Calculated properties

Within r²SCAN+rVV10, 4H-SiC (remark: doubtful: it includes the strain energy of another functional's geometry) is found to have a relative energy vs. the R3m polymorph of -0.49 meV/atom.